## W2AlGaSe8 (Cm)
r²SCAN results
average distance between Al and its 5 nearest neighbours: 2.476 Å
average distance between Ga and its 5 nearest neighbours: 2.512 Å

## GaAl3Ge2O10 (Pnn2)
r²SCAN results
average distance between Al and its 5 nearest neighbours: 1.868 Å